Na6CdGe2 (C2/m, No. 12) by r²SCAN -> plasma energy ħω_p 0.44 eV, square root of the mean-square Fermi velocity 2.96 ×10⁵ m/s, ρ0λ product 911 ×10⁻¹⁶ Ω m², smallest principal plasma frequency 0.39 eV, maximum plasma energy ħω_p 0.50 eV, resistivity × MFP along the best axis 613 ×10⁻¹⁶ Ω m²
LaCo12B6 (R-3m, No. 166) by r²SCAN -> plasma energy ħω_p 2.67 eV, square root of the mean-square Fermi velocity 2.24 ×10⁵ m/s, ρ0λ product 18.2 ×10⁻¹⁶ Ω m², smallest principal plasma frequency 2.38 eV, maximum plasma energy ħω_p 2.81 eV, resistivity × MFP along the best axis 17.9 ×10⁻¹⁶ Ω m²
Mg2Ir5GaB2 (P4/mbm) by r²SCAN -> plasma energy ħω_p 4.60 eV, square root of the mean-square Fermi velocity 6.59 ×10⁵ m/s, ρ0λ product 16.7 ×10⁻¹⁶ Ω m², smallest principal plasma frequency 3.89 eV, maximum plasma energy ħω_p 5.75 eV, resistivity × MFP along the best axis 11.1 ×10⁻¹⁶ Ω m²
Sr2Au3 (Cmcm, No. 63) by r²SCAN -> plasma energy ħω_p 3.95 eV, square root of the mean-square Fermi velocity 6.46 ×10⁵ m/s, ρ0λ product 21.8 ×10⁻¹⁶ Ω m², smallest principal plasma frequency 3.54 eV, maximum plasma energy ħω_p 4.36 eV, resistivity × MFP along the best axis 18.1 ×10⁻¹⁶ Ω m²
LaCuZnGe2 (I-4m2, No. 119) by r²SCAN -> plasma energy ħω_p 3.62 eV, square root of the mean-square Fermi velocity 5.65 ×10⁵ m/s, ρ0λ product 22.9 ×10⁻¹⁶ Ω m², smallest principal plasma frequency 3.61 eV, maximum plasma energy ħω_p 3.63 eV, resistivity × MFP along the best axis 21.2 ×10⁻¹⁶ Ω m²
TiCoNiGa (F-43m) by r²SCAN -> plasma energy ħω_p 3.08 eV, square root of the mean-square Fermi velocity 4.81 ×10⁵ m/s, ρ0λ product 25.6 ×10⁻¹⁶ Ω m², spin polarization P of the electric current 100 %
GdRu2B2 (Fddd, No. 70) by r²SCAN -> plasma energy ħω_p 2.89 eV, square root of the mean-square Fermi velocity 3.92 ×10⁵ m/s, ρ0λ product 25.1 ×10⁻¹⁶ Ω m², smallest principal plasma frequency 1.85 eV, maximum plasma energy ħω_p 3.47 eV, resistivity × MFP along the best axis 18.5 ×10⁻¹⁶ Ω m²
Hf4NiPd (P4/mcc) by r²SCAN -> plasma energy ħω_p 1.74 eV, square root of the mean-square Fermi velocity 2.05 ×10⁵ m/s, ρ0λ product 36.1 ×10⁻¹⁶ Ω m², smallest principal plasma frequency 1.46 eV, maximum plasma energy ħω_p 2.20 eV, resistivity × MFP along the best axis 25.5 ×10⁻¹⁶ Ω m²
Ca3Cu4 (Cmcm) by r²SCAN -> plasma energy ħω_p 3.72 eV, square root of the mean-square Fermi velocity 4.56 ×10⁵ m/s, ρ0λ product 17.6 ×10⁻¹⁶ Ω m², smallest principal plasma frequency 2.79 eV, maximum plasma energy ħω_p 4.26 eV, resistivity × MFP along the best axis 14.2 ×10⁻¹⁶ Ω m²
CuCo5S8 (F-43m) by r²SCAN -> plasma energy ħω_p 1.77 eV, square root of the mean-square Fermi velocity 2.41 ×10⁵ m/s, ρ0λ product 40.7 ×10⁻¹⁶ Ω m², spin polarization P of the electric current 100 %
AgAu4Ga2 (C2/m, No. 12) by r²SCAN -> plasma energy ħω_p 5.76 eV, square root of the mean-square Fermi velocity 9.51 ×10⁵ m/s, ρ0λ product 14.7 ×10⁻¹⁶ Ω m², smallest principal plasma frequency 5.08 eV, maximum plasma energy ħω_p 6.58 eV, resistivity × MFP along the best axis 11.7 ×10⁻¹⁶ Ω m²
LuNiGa4 (Cmcm) by r²SCAN -> plasma energy ħω_p 4.88 eV, square root of the mean-square Fermi velocity 7.19 ×10⁵ m/s, ρ0λ product 16.0 ×10⁻¹⁶ Ω m², smallest principal plasma frequency 3.62 eV, maximum plasma energy ħω_p 5.80 eV, resistivity × MFP along the best axis 12.0 ×10⁻¹⁶ Ω m²